Computed values

Compound & Space group & System & Theory & Remark & Result \\
\hline
Ta6Zn7 & R-3m & (10-11) surface, 8.5 Å film & r2SCAN meta-GGA & - & N(E) within ~0.2 eV of E_F 0.863 states/eV per atom \\
TiMnRhCo & F-43m & (110) surface, 8.4 Å film & DFT-LDA & - & N(E) within ~0.2 eV of E_F 0.733 states/eV per atom; spin polarisation in the vicinity of the Fermi level -0.87 %; largest atomic spin magnetic moment 3.401 Bohr magnetons \\
SrPdP(100) surface & I4₁md & 6.3 Å film & HSE06 hybrid DFT & - & N(E) within ~0.2 eV of E_F 0.588 states/eV per atom \\
Mg₃Zr₄ & I4/mmm & - & DFT (PBEsol) & - & N(E) within ~0.2 eV of E_F 0.710 states/eV per atom \\
V₄N₃ & - & (100)-cut slab, about 8 Å thick & optB88-vdW & - & N(E) within ~0.2 eV of E_F 0.773 states/eV per atom \\
Au6GeBi2 & P-3m1 & (0001) surface, 17.4 Å film & DFT-LDA & - & N(E) within ~0.2 eV of E_F 0.365 states/eV per atom \\
YScPt(101̄0) surface & P6̄2m & 6.1 Å film & r2SCAN meta-GGA & - & N(E) within ~0.2 eV of E_F 1.432 states/eV per atom \\
V₂Pd₃(001) surface & Cmcm & 8.7 Å film & DFT (PBEsol) & - & N(E) within ~0.2 eV of E_F 1.231 states/eV per atom \\
L21 MnPd₂Sn(110) surface & - & 6.7 Å film & r²SCAN+rVV10 & - & N(E) within ~0.2 eV of E_F 0.380 states/eV per atom; largest atomic spin magnetic moment 4.467 Bohr magnetons \\
Zr₂RuZn(110) surface & P4/mmm & 4.6 Å film & DFT (PBEsol) & - & N(E) within ~0.2 eV of E_F 1.060 states/eV per atom \\
ScRhAu₂(100) surface & I4̄m2 & 8.1 Å film & HSE06 hybrid DFT & - & N(E) within ~0.2 eV of E_F 0.252 states/eV per atom \\
Sc₄ZrAg₅(101) surface & P4/mmm & 9.9 Å film & DFT (PBEsol) & - & N(E) within ~0.2 eV of E_F 1.188 states/eV per atom \\
Hf₂ZnC & P6₃/mmc & - & HSE06 hybrid DFT & - & N(E) within ~0.2 eV of E_F 0.375 states/eV per atom \\
YScCu₂(110) surface & P4/mmm & 7.0 Å film & HISS & - & N(E) within ~0.2 eV of E_F 0.639 states/eV per atom \\
ScRhSi₃(100) surface & Cmmm & 7.8 Å film & r²SCAN+rVV10 & - & N(E) within ~0.2 eV of E_F 0.457 states/eV per atom \\
V₄CrIr₅(101) surface & P4/mmm & 10.7 Å film & r2SCAN meta-GGA & - & N(E) within ~0.2 eV of E_F 0.901 states/eV per atom \\
ZrTaC(110) surface & C2/m & 12.1 Å film & SG4 & - & N(E) within ~0.2 eV of E_F 0.739 states/eV per atom \\
CdBiSb(112̄0) surface & P3m1 & 12.8 Å film & DFT (PBEsol) & - & N(E) within ~0.2 eV of E_F 0.466 states/eV per atom \\
La3Pt3Ni & Imm2 & (100) surface, 8.1 Å film & HSE06 hybrid DFT & - & N(E) within ~0.2 eV of E_F 0.431 states/eV per atom \\
TiPd & - & (010) film, about 11 Å thick (on the ordered crystal's own axes), with Au for the outermost Pd & HISS & - & N(E) within ~0.2 eV of E_F 0.772 states/eV per atom \\
V3Cr & Immm & (010) surface, 4.1 Å film & vdW-DF-cx & - & N(E) within ~0.2 eV of E_F 1.582 states/eV per atom \\
Cu₈Sn(001) surface & I4/mmm & 5.6 Å film & DFT (PBEsol) & - & N(E) within ~0.2 eV of E_F 0.380 states/eV per atom \\
TaNiSi(100) surface & Pnma & 12.3 Å film & r²SCAN+SOC & - & N(E) within ~0.2 eV of E_F 0.765 states/eV per atom \\
Mg₂YGa₄(001) surface & C2/c & 11.5 Å film & DFT (PBEsol) & - & N(E) within ~0.2 eV of E_F 0.517 states/eV per atom \\
Ag3Cu4 & R-3m & (11-20) surface, 5.5 Å film & r²SCAN+SOC & doubtful: the k-mesh, or the interpolation on it, may be too coarse & N(E) within ~0.2 eV of E_F 0.321 states/eV per atom \\
beta-BiFeO₃(001) surface & - & 5.4 Å film & DFT-LDA & not the ground state & N(E) within ~0.2 eV of E_F 0.502 states/eV per atom; spin polarisation in the vicinity of the Fermi level -77.47 %; largest atomic spin magnetic moment 3.157 Bohr magnetons \\
Sc₂Zn₂Sn(100) surface & P4/mbm & 13.6 Å film & r2SCAN meta-GGA & - & N(E) within ~0.2 eV of E_F 0.626 states/eV per atom \\
Nb₂Mo₃Si₁₀(001) surface & Fmmm & 11.4 Å film & HSE06 hybrid DFT & - & N(E) within ~0.2 eV of E_F 0.267 states/eV per atom \\
Sc₅Fe(100) surface & C2/m & 15.3 Å film & MS-PBEl & - & N(E) within ~0.2 eV of E_F 1.101 states/eV per atom \\
LaPtAs(110) surface & I4₁md & 4.5 Å film & TM & - & N(E) within ~0.2 eV of E_F 0.598 states/eV per atom \\
Hf3Co2NiSi3 & P3m1 & (11-20) surface, 5.9 Å film & DFT (PBEsol) & - & N(E) within ~0.2 eV of E_F 0.848 states/eV per atom \\
ScIn₂Se₄ & R3̄m & - & HSE06+D3(BJ) & - & N(E) within ~0.2 eV of E_F 0.432 states/eV per atom \\